Simulation summary

Task: estimate the DD-PBE0 on HSE06 geometries result for a Na–Na defect pair (Na_Sr–Na_Sr) in tetragonal strontium titanate (charge -1, spin 1/2, about C1 symmetry, nucleus: Na with 11 O at 2.60 to 2.97 Å, part of the defect, 6.19 Å from the atom with the most spin) (remark: this charge is never the stable one; some of the distortion may be the host's own; the isotropic part lacks core polarization).
Answer: ²³Na isotropic hyperfine coupling constant -0.01 MHz and ²³Na dipolar hyperfine coupling T (A∥ = a_iso + 2T) 0.08 MHz

Task: estimate the optB88-vdW//rev-vdW-DF2 result for the reaction Ta(NH3)(Cp)* → Ta(NH3)* + (Cp)* on N-terminated ε-TaN(10-11) (remark: the same calculation in rev-vdW-DF2 missed its lab check; the barrier may be far too high, as the path may not begin at the reactant's lowest pose; DFT didn't follow the whole path).
Answer: energy barrier for the surface reaction from the adsorbed initial state 1.22 eV

Q: What does harmonic transition-state theory on r²SCAN+rVV10//rev-vdW-DF2 give for the reaction Ru(Me-amd)2(CO)2* → Ru(Me-amd)(CO)2* + Me-amd* on Ru(0001) precovered with 5.0 O per nm² (1.59 nm² cell, Me-amd: N,N'-dimethylacetamidinate) (remark: the same calculation in rev-vdW-DF2 missed its lab check on clean surfaces' barriers; may be too fast, as any rise to the separated fragments isn't counted)?
A: The log10 k_fwd (s⁻¹) at 200 °C is 8.1, the log10 k_fwd (s⁻¹) at 300 °C is 9.1, the log10 k_fwd (s⁻¹) at 400 °C is 9.7 and the log10 of the reactive uptake coefficient at 300 °C, excluding site blocking by the layer is 0.0.

Task: estimate the G0W0@ωB97X-D3(BJ)//ωB97X-D3(BJ) result for gaseous SiHClBrI (name: bromochloroiodosilane) (remark: not checked against measurements).
Answer: binding energy of occupied level 8, counted from the highest, with levels of like energy grouped 21.8 eV, binding energy of occupied level 9, counted from the highest, with levels of like energy grouped 24.8 eV and binding energy of occupied level 10, counted from the highest, with levels of like energy grouped 26.0 eV

Task: estimate the RPBE//r²SCAN+rVV10 result for the etch reaction BaF2(s) + CH3OH(g) → BaF(OCH3)(g) + HF(g) of bulk BaF2 (space group Fm-3m) (remark: only r2SCAN+rVV10 has a lab check's verdict).
Answer: overall reaction energy, normalised to the number of atoms removed 3.55 eV

Q: What does PBEsol on rescaled r²SCAN geometries give for interstitial B in Hf (space group P63/mmc) (most stable site, B next to 6 Hf, B taken from α-rhombohedral B) (remark: the same calculation in r2SCAN missed its lab check on heats of solution)?
A: The E_sol (no ZPE) is -0.41 eV.

Task: estimate the LAK on r²SCAN geometries result for an O atom (bonded to 3 Ga; 3.14 Å from the defect) at an O vacancy with two H 4.0 and 5.8 Å away (charge +2; as one H on metal and a hydroxyl; the missing O was bonded to 3 Ga; the metals nearest to the vacant site are Ga at 2.1 Å, Ga at 2.2 Å, Ga at 2.6 Å, Ga at 2.8 Å and Ga at 3.0 Å) in amorphous oxide of In and Ga in the atomic ratio 1:5 (remark: such values missed their lab check; a learned potential made the glass; includes a lasting rearrangement of the glass).
Answer: ¹⁷O quadrupole coupling C_Q (eQV_zz/h) 4.54 MHz

Q: What does PBEsol on HSE06 geometries give for K on Ga's site in wurtzite GaN (space group P63mc) (charge +1, spin 3/2, about Cs symmetry, nucleus: Ga with 4 N at 1.93 to 1.95 Å, 1.95 Å from the atom with the most spin, mean of 2 alike) (remark: a state with opposed spins is lower; the ground state is unsure; the isotropic part lacks core polarization)?
A: The ⁶⁹Ga isotropic hyperfine coupling is -23.0 MHz and the Ga-69 dipolar hyperfine constant A_dip (A∥ = A_iso + 2A_dip) is 0.69 MHz.

Task: estimate the DFT (r2SCAN) result for a Ga atom (neighbours O at 1.89, 1.90, 1.96 and 2.02 Å; H at 1.69 Å; nearest metal In at 3.09 Å; 1.69 Å from the defect) at interstitial H (charge -1; as H on metal; nearest metals Ga at 1.7 Å, In at 1.9 Å, Ga at 3.1 Å, Ga at 3.2 Å and In at 3.2 Å) in amorphous oxide of In and Ga in the atomic ratio 1:2 (remark: not checked against measurements; a learned potential made the glass; usually not the lowest form at this charge; includes a lasting rearrangement of the glass; without the cell's charged background, about 0.2 eV higher per unit of positive charge; with the core hole its sign may differ).
Answer: initial-state Ga 1s core-level shift (CLS) from the mean Ga binding energy in the defect-free film 0.34 eV and initial-state ΔBE(Ga 1s) vs. the same atom without the defect 0.03 eV

Task: estimate the optB88-vdW//rev-vdW-DF2 result for the reaction Ir(C2H4)2(Cp)* → Ir(C2H4)2* + (Cp)* on Si-terminated IrSi(011) (axes b < a < c) (remark: the same calculation in rev-vdW-DF2 missed its lab check; the barrier may be far too high, as the path may not begin at the reactant's lowest pose; DFT didn't follow the whole path).
Answer: energy barrier for the surface reaction from the adsorbed initial state 0.62 eV and TS energy vs. gas-phase reactant -1.07 eV

Task: estimate the transition-state theory on r²SCAN+rVV10 result for the reaction O-Sn(tBu)(NMe2)2* + H2O → O-Sn(tBu)(NMe2)(OH)* + HNMe2 (co-reactant's ligand exchange; following O-H* + Sn(tBu)(NMe2)3 → O-Sn(tBu)(NMe2)2* + HNMe2; the grafted Sn is bonded to one O of the surface) on hydroxylated rutile-SnO₂(110) carrying 4.7 terminal OH nm⁻² and 4.7 bridging OH nm⁻² (1.29 nm² cell) (remark: this method missed its lab check on barriers; a lower path may exist; sensitive to the slab's thickness).
Answer: log10 of the surface reaction rate constant in s⁻¹, starting from the adsorbed state, at 300 °C 9.7 and log10 of the surface reaction rate constant in s⁻¹, starting from the adsorbed state, at 400 °C 10.3

Task: estimate the PBEsol ΔSCF on r²SCAN+rVV10 geometries result for a Si atom (in C4H13N2Si; bonded to H and 2 N, and to Si of the surface) of the adsorbed product of the step Si-H* + SiH(NMe2)3 → Si-SiH(NMe2)2* + HNMe2 on H-terminated Si₀.₅Ge₀.₅(100)-(2×1) (one H per dimer atom) (coverage 0.82 per nm²) (remark: not checked against measurements; one random arrangement of the alloy; the product may have lower forms).
Answer: Si 2p3/2 core-level binding energy shift relative to Si bonded to H and 3 N in SiH(NMe2)3 vapor -1.19 eV